Calculated properties

Task: estimate the r²SCAN+rVV10 result for Be3 Se4 Zn1 (#6).
Answer: G 47 GPa and tensile modulus 116 GPa

Task: estimate the r2SCAN result for YSc5N6 (C2/m).
Answer: G 156 GPa and tensile modulus 373 GPa

Task: estimate the r²SCAN+U+rVV10 result for Cu2 O7 V2 (#5).
Answer: G 31 GPa and tensile modulus 72 GPa

Q: What does r²SCAN+rVV10 give for CsCuHfSe3 (Pnma)?
A: The G is 22 GPa and the tensile modulus is 56 GPa.

Q: What does r²SCAN+U give for Cu1 O3 V1 (#2)?
A: The G is 28 GPa and the tensile modulus is 75 GPa.

Q: What does r2SCAN give for cubic Sr2FeMoO6?
A: The G is 89 GPa and the tensile modulus is 229 GPa.

Task: estimate the r2SCAN result for Cd2 S1 Te1 (#122).
Answer: G 16 GPa and tensile modulus 42 GPa

Task: estimate the LDA result for Al1 O4 Ta1 (#109).
Answer: G 125 GPa and tensile modulus 320 GPa

Q: What does PBEsol give for Ba1 P4 Pa2 (#122)?
A: The G is 49 GPa and the tensile modulus is 125 GPa.

Task: estimate the r2SCAN result for Al1 Au2 Ir2 Ti2 (#71).
Answer: G 80 GPa and tensile modulus 212 GPa

Q: What does r2SCAN give for Ga1 Ta2 Te2 (#12)?
A: The G is 15 GPa and the tensile modulus is 40 GPa.

Q: What does r2SCAN give for Mg1 N3 Ti2 (#12)?
A: The G is 192 GPa and the tensile modulus is 458 GPa.

Q: What does LDA give for C2 Ti1 Zr1 (#166)?
A: The G is 180 GPa and the tensile modulus is 438 GPa.

Q: What does r²SCAN+U give for Ba2 Mn3 O12 Rb2 Te1 (#164)?
A: The G is 17 GPa and the tensile modulus is 48 GPa.

Task: estimate the r²SCAN+rVV10 result for InGaAs2 (Pna21).
Answer: G 36 GPa and tensile modulus 92 GPa

Q: What does r2SCAN give for K8Ba7Nb8TeS32 (P1)?
A: The G is 11 GPa and the tensile modulus is 28 GPa.